Computed values

compound  system  theory  remark  formation energy with Fermi level in mid gap [eV]  most stable charge with Fermi level in mid gap [e]  formation energy with Fermi level at valence band top (charge +3) [eV]  formation energy with Fermi level at valence band top (charge +2) [eV]  formation energy with Fermi level at valence band top (charge +1) [eV]
cubic TiSrO3  Cu interstitial (Cu_i), μ_i = μ_i(pure element) for every species  HSE06  a lower state may be missing; not checked against measurements  2.11  2  -2.19  -1.22  1.18